Simulation summary

When a Ga atom (neighbours O at 1.83, 1.86 and 1.91 Å; nearest metal Ga at 2.74 Å; 1.73 Å from the defect) with the most spin in its sphere at an O vacancy (charge +1; the missing O was bonded to 3 Ga; nearest metals Ga at 1.7 Å, Ga at 1.7 Å, Ga at 1.8 Å, Ga at 3.7 Å and Ga at 3.7 Å) in amorphous Ga2O3 is calculated with LAK on r2SCAN geometries (remark: not checked against measurements; a learned potential made the glass; the isotropic part lacks core polarization; this form is never the stable one in HSE06), the ⁶⁹Ga isotropic hyperfine coupling constant is 1471 MHz, the ⁶⁹Ga principal HFCC (smallest in magnitude) is 1405 MHz, the gallium-69 principal hyperfine parameter A of intermediate magnitude is 1407 MHz and the principal value of A(⁶⁹Ga) with the largest magnitude is 1602 MHz.

When a Ga atom (neighbours O at 1.84, 1.86, 1.87 and 1.89 Å; nearest metal Ga at 3.07 Å; 6.39 Å from the defect) at an O vacancy holding one H (charge 0; as H on metal; the missing O was bonded to 1 In and 2 Zn; nearest metals Zn at 1.9 Å, In at 2.4 Å, Zn at 2.9 Å, Ga at 3.1 Å and Ga at 3.4 Å) in amorphous InGaZnO4 of low density (5.24 g/cm³) is calculated with HSE06 on r2SCAN geometries (remark: not checked against measurements; a learned potential made the glass; the structure isn't a minimum in HSE06; this method's Ga and In couplings were 30 to 70% too small in two measured radicals; the isotropic part lacks core polarization; this form is never the stable one in HSE06), the ⁶⁹Ga isotropic hyperfine coupling constant is 32.2 MHz, the ⁶⁹Ga principal HFCC (smallest in magnitude) is 30.6 MHz, the gallium-69 principal hyperfine parameter A of intermediate magnitude is 31.1 MHz and the principal value of A(⁶⁹Ga) with the largest magnitude is 34.8 MHz.